compound & symmetry & system & functional & remark & result \\
\hline
In$_2$AlSb$_3$ & P1 & Si at the Sb position (next to 3 Al, 1 In and 2 Sb), 1-in-18 replacement & r²SCAN & - & near-Fermi-level density of states (DOS, window half-width ≈ 0.4 eV) 0.361 states/eV per atom \\
SrAu$_2$SnSe$_4$(010) slab & I222 & 15.8 Å thin film & r²SCAN & - & computed E$_g$ (direct) 1.407 eV \\
CaZnGe(10-10) slab & P-62m & 6.0 Å thin film & HSE06 & - & computed band gap E$_g$ 0.0 eV \\
CaZn$_2$P$_2$ & P-3m1 & neutral missing Zn atom, 30-atom cell, chemical potentials of the pure elements & PBEsol & - & defect formation energy 2.2 eV \\
PtGe$_2$(110) slab & Pnnm & 16.9 Å thin film & PBEsol & - & work function 4.4 eV \\
BaSrTe2 & R3m & neutral Sr vacancy, 28-atom cell & HSE06 & doubtful: a hybrid seldom loses a moment, so this one has probably kept a false state from its start & computed largest eigenvalue gap in the neighborhood of the Fermi level 2.428 eV; net spin magnetic moment per cell 0.000 Bohr magnetons; highest spin magnetic moment among all atomic sites 0.000 Bohr magnetons \\
Sr$_4$O$_3$F$_2$(010) slab & C2/m & 7.2 Å thin film & LDA & - & VBM depth below vacuum 3.3 eV \\
PdPt$_2$Si$_2$ & P4/mbm & - & r²SCAN & - & second-order elastic constant C$_{33}$ 237.7 GPa; second-order elastic constant C$_{44}$ 41.55 GPa; Poisson's ratio (Voigt–Reuss–Hill average) 0.405; v$_L$ (polycrystal) 4.559 km s⁻¹; polycrystalline transverse sound velocity 1.819 km s⁻¹; Θ$_D$ (elastic) 252.4 K \\